Crystal	Symmetry	Theory	Density [g/cm³]	Energy above competing phases [meV/atom]	Cohesive energy [eV/atom]	States at Fermi level [per eV per atom]
Cd4Pd2Ba	P42/mnm	DFT-r2SCAN	8.37	-28	2.55	0.31